{"compound": "Ag11Sb", "space_group": "P-3m1", "method": "DFT (r2SCAN)", "net magnetic moment μ [Bohr magnetons per atom]": 0.00}
{"compound": "GaSe, doped with 10^18.31 cm⁻³ Cd, grown at 900 °C with anion share 1", "method": "VASP (PBEsol)", "log10 of the free hole concentration p in cm⁻³": 18.09, "log10 of the compensating charge concentration in cm⁻³": 16.96, "supersaturation expressed as a chemical potential difference [eV]": -0.0293}
{"compound": "Mo2AlKO8", "space_group": "P-3m1", "method": "DFT (r2SCAN)", "E_f [eV per atom]": -2.44}
{"compound": "RhScP", "space_group": "P-62m", "method": "DFT (r2SCAN)", "E_f [eV per atom]": -1.39}
{"compound": "Pt3CoSb8", "space_group": "R-3", "method": "DFT (r2SCAN)", "net magnetic moment μ [Bohr magnetons per atom]": 0.00}
{"compound": "Pb2Ni2ZrSc", "space_group": "R3m", "system": "(0001) slab", "method": "DFT (r2SCAN)", "r2SCAN-calculated energy of nondissociative adsorption of CH4 [eV]": -0.21}
{"compound": "GaO2H", "space_group": "P212121", "method": "DFT (r2SCAN)", "net magnetic moment μ [Bohr magnetons per atom]": 0.00}
{"compound": "Be ZIF with F at position 2 and H at 4 and 5", "method": "r2SCAN-D4", "bulk modulus under uniform strain [GPa]": 10.2, "density [g/cm³]": 0.986}
{"compound": "⅓ H + ⅓ I + ⅓ OCH3 on Si(111) at −1.5% strain", "method": "DFT (PBEsol)", "remark": "counted from the hydrogen-terminated face", "surface stress change [N/m]": -0.268}
{"compound": "Sn5Nb2", "space_group": "P-1", "system": "(001) slab", "method": "r2SCAN+rVV10", "surface energy [J m⁻²]": 0.65}
{"compound": "Pt/MgS(3 ML)/Si(110)", "method": "Our DFT code (LDA)", "electron barrier height [eV]": 1.28, "log10 DOS at mid-gap [per eV and cm²]": 12.71, "ideal work of adhesion [J m⁻²]": 1.51, "Schottky barrier pinning factor (S)": 0.20}
{"compound": "CsICl2", "space_group": "R-3m", "method": "DD-RSH-CAM with spin-orbit coupling", "computed DD-RSH-CAM minimum direct gap minus fundamental gap [eV]": 0.25}
{"compound": "Ir2LaAs2", "space_group": "P4/nmm", "system": "(100) slab", "method": "learned potential, on a structure that it relaxed and DFT didn't", "MLIP adsorption energy of N (MLIP-relaxed structure, no DFT relaxation) [eV]": -0.16, "MLIP adsorption energy of O (MLIP-relaxed structure, no DFT relaxation) [eV]": -0.90, "MLIP-predicted adsorption energy difference (N minus O) at the MLIP-optimized geometry without DFT reoptimization [eV]": 0.73}
{"compound": "NiOsIr2", "space_group": "I-4m2", "method": "DFT (r2SCAN)", "E_f [eV per atom]": 0.10}
{"compound": "LiRbO", "space_group": "P4/nmm", "method": "optB86b-vdW", "computed band-gap energy [eV]": 2.02}
{"compound": "BaCsF3", "space_group": "Pnma", "method": "r2SCAN+rVV10", "net magnetic moment μ [Bohr magnetons per atom]": 0.00}